DFT results

formula & space group & system & theory & result \\
\hline
Mn2Co3Ge & P-3m1 & Sb substituting for Ge, 1 in 6 & DFT (PBEsol) & density of states N(E) averaged over approximately E$_{F}$ ± 0.4 eV 0.502 states/eV per atom; spin polarization P close to the Fermi level 74.66 %; M$_{tot}$ per cell 55 Bohr magnetons; max. atomic spin moment m$_{s}$ 2.964 Bohr magnetons \\
Hf2TaRu & P4/mmm & Zr substituting for Hf, 1 in 16 & mBEEF & density of states N(E) averaged over approximately E$_{F}$ ± 0.4 eV 0.845 states/eV per atom \\
Zr$_{2}$Cu$_{2}$Ga$_{3}$ & P2$_{1}$/m, no. 11 & - & r2SCAN meta-GGA & density of states N(E) averaged over approximately E$_{F}$ ± 0.4 eV 0.343 states/eV per atom \\
TiAuZn2 & - & (110) film, about 9 Å thick, with Ag for the outermost Zn & vdW-DF2 & workfunction 4.84 eV \\
HgIn$_{2}$PbCl$_{4}$ & C2/m, no. 12 & Sn atom occupying an In lattice site, 1 in 6 & AM05 & theoretical largest energy gap near the Fermi level 0.297 eV; theoretical highest occupied to lowest unoccupied eigenvalue gap 0.000 eV \\
YO & R-3m, no. 166 & neutral vacant Y site (14-fold site), 28-atom cell & HSE06 hybrid DFT & M$_{tot}$ per cell 1 Bohr magnetons; max. atomic spin moment m$_{s}$ 0.073 Bohr magnetons \\
Ti$_{3}$Nb$_{3}$C$_{2}$As$_{2}$ & Cm, no. 8 & - & PET-MAD-S 1.6 (machine-learned potential) & modulus of rigidity (Hill average) 92.12 GPa; Young's modulus E in the Hill approximation 233.4 GPa; frequency of the highest optical mode at Γ in the computed cell 714.8 cm^-1; enthalpy of mixing ΔH$_{mix}$ from the Cmcm end members Nb$_{3}$CAs and Ti$_{3}$CAs -3.513 meV per atom; polycrystalline Poisson's ratio ν (Hill average) 0.267; speed of sound (longitudinal, polycrystalline) 6.438 km/s \\
GeGaBiSe & P3m1, no. 156 & - & HSE12s & theoretical electronic band gap 0.56 eV \\